DFT results

niobium diarsenide (C2/m, no. 12) was studied in LAK (remark: doubtful: it includes the strain energy of another functional's geometry), where its E_f equals -0.5 eV atom⁻¹. Y2Ir2AlGa2 (Cm) was studied in MACE-MPA-0 (machine-learned potential), where its E_f equals -0.8 eV atom⁻¹. Within RPA@r²SCAN, CsPbAs (R3m, no. 160) is found to have an E_f of -0.4 eV atom⁻¹. Within DFT-LDA, HfTiI5Br (Amm2, no. 38) ((2+2) SL) (remark: doubtful: it includes the strain energy of another functional's geometry) is found to have an E_f of -1.4 eV atom⁻¹. Ti4CdAu (P4/mmm) (1 + 1 superlattice) was studied in HSE06 hybrid DFT, where its E_f equals -0.2 eV atom⁻¹. Ti2Pd3Pt3 (R-3m, no. 166) ((2+2) SL) was studied in GGA-PBEsol, where its E_f equals -0.8 eV atom⁻¹. Within LAK, ordered Mo1.5W1.5Ge (R32, no. 155) ((1+1) SL) is found to have an E_f of 0.0 eV atom⁻¹. NaCuMnTeSe (P3m1, no. 156) ((2+2) SL) was studied in HSE06 hybrid DFT, where its E_f equals -0.8 eV atom⁻¹. Within WC, AgCuIn2 (P-6m2) is found to have an E_f of 0.1 eV atom⁻¹. LaYFe2C4 (P1, no. 1) ((1+1) SL) was studied in GGA-PBEsol (remark: doubtful), where its E_f equals -0.3 eV atom⁻¹. Within r2SCAN meta-GGA, SrRhNiSb2 (P4/nmm, no. 129) is found to have an E_f of -0.7 eV atom⁻¹. Within GGA-PBEsol, Al3BiTe2 (I4/mmm, no. 139) is found to have an E_f of -0.1 eV atom⁻¹. RuGe (Pm-3m) was studied in rSCAN (remark: doubtful: it includes the strain energy of another functional's geometry), where its E_f equals -0.2 eV atom⁻¹. Ti2Fe2Ir2AlGa (P-4m2, no. 115) ((1+1) SL) was studied in WC (remark: doubtful: it includes the strain energy of another functional's geometry), where its E_f equals -0.7 eV atom⁻¹. Within r2SCAN meta-GGA, CaYSeS (P4/mmm, no. 123) ((1+1) SL) is found to have an E_f of -2.2 eV atom⁻¹. Within GGA-PBEsol, Nb2Cd3Ir3 (R-3m, no. 166) ((2+2) SL) is found to have an E_f of -0.1 eV atom⁻¹. AgAuCu4 (Amm2, no. 38) ((1+1) SL) was studied in BEEF-vdW (remark: doubtful: it includes the strain energy of another functional's geometry), where its E_f equals 0.1 eV atom⁻¹. Within r2SCAN meta-GGA, silver indium sulfide (R3m, no. 160) is found to have an E_f of -0.5 eV atom⁻¹. Within r2SCAN meta-GGA, Co4ZrTiSi4 (Pmmn, no. 59) ((2+2) SL) is found to have an E_f of -0.7 eV atom⁻¹. Nb5V5Pd2 (Pmma, no. 51) ((2+2) SL) was studied in r2SCAN meta-GGA, where its E_f equals -0.1 eV atom⁻¹. RuPtCuAl3 (Cmmm, no. 65) ((1+1) SL) was studied in r2SCAN meta-GGA, where its E_f equals -0.7 eV atom⁻¹. Within PET-OMat-S (machine-learned potential), LaCoGe2Si (I4mm, no. 107) is found to have an E_f of -0.6 eV atom⁻¹. Within LAK, Zr2FeZn (P4/mmm, no. 123) (remark: doubtful: it includes the strain energy of another functional's geometry) is found to have an E_f of -0.1 eV atom⁻¹. Within GGA-PBEsol, Sr4CaCdN2Bi2 (P4/mmm) (1 + 1 superlattice) is found to have an E_f of -0.8 eV atom⁻¹.